First-principles data

interstitial H near the interface of amorphous Al2O3 on amorphous In3GaZn2O8, 3.3 Å into the amorphous In3GaZn2O8 from interface 2, bonded to 1 O at charge +1, bonded to 1 In + 1 Zn at charge -1 by DFT (r2SCAN) (remark: one site in one model; one charge is only metastable; the glass itself may hold the carrier; the same calculation in HSE06 missed its lab check) -> Et − Ev (+1/-1), a-In₃GaZn₂O₈ 1.90 eV
oxygen-vacancy–nitrogen complex near the interface of an amorphous HfO₂ film on amorphous In₃GaZn₂O₈, 0.1 Å from interface 1 on the amorphous HfO₂ side by DFT (r2SCAN) (remark: one site in one model; includes a wider rearrangement of the stack; the same calculation in HSE06 missed its lab check) -> Et − Ev (+4/+1), a-In₃GaZn₂O₈ 0.64 eV